First-principles data

Q: What does HSE06 give for Hg<sub>3</sub>Zn<sub>3</sub>Se<sub>4</sub>Te<sub>2</sub> (space group No. 8) (under biaxial strain of -0.8% in the (100) plane)?
A: The volume is 28 Å³/atom.

Task: estimate the PET-OMAD-S (machine-learned potential) result for In<sub>2</sub>Ga<sub>4</sub>AlP<sub>7</sub> (space group No. 160).
Answer: energy of formation -0.3 eV/atom